Q: What does DFT-PBEsol give for Al4PAs2Sb in #160?
A: The formation energy is -0.3 eV/atom.

Q: What does DFT-PBEsol give for AgTaCl6 in R-3 (at 0.5 GPa)?
A: The lowest optical phonon at the zone centre (negative if imaginary) is 49.35 cm⁻¹.

Task: estimate the rVV10 result for fluorite-type BaBr2.
Answer: theoretical band gap 4.1 eV

Q: What does DFT-HSE06 give for SnGaSr2 in #38?
A: The density of states within about 0.2 eV of the Fermi level is 0.273 states/eV per atom and the mean Fermi velocity is 4.882 10⁵ m/s.